Computed values

r²SCAN+rVV10 gives one Cr atom on free-standing pristine graphene (remark: not checked against measurements; assumes that the spin changes freely) a permeation barrier across the sheet, referenced to the landing site of 7.92 eV.

RPBE on r²SCAN+rVV10 geometries predicts that one Ru atom on free-standing monolayer 1H-WSe2 with two Se vacancies, one in each face and as close as they can be (remark: not checked against measurements; leaving the opening costs more) has a permeation barrier across the sheet, referenced to the landing site of 2.05 eV.

RPBE on r²SCAN+rVV10 geometries predicts that single Sb atom on freestanding 1H-MoTe2 monolayer with one Te vacancy in the top Te layer (remark: not checked against measurements) has an out-of-plane diffusion barrier across the sheet from the top side, from the landing site of 5.21 eV and an energy barrier for penetration through the sheet from below, measured from the landing site of 1.70 eV.

rev-vdW-DF2 predicts that single Fe atom on free-standing ML 1H-NbS2 with one empty S column (remark: not checked against measurements; assumes that the spin changes freely) has a permeation barrier across the sheet, referenced to the landing site of 1.64 eV.